Calculated properties

[r2SCAN+rVV10 with HSE06 band edges] Fm-3m Ar(110) on P21/c La2Si2O7(001), fit 2: barrier height for holes going from the film to the substrate = -3.68 eV, barrier height for electrons going from the substrate to the film = -0.212 eV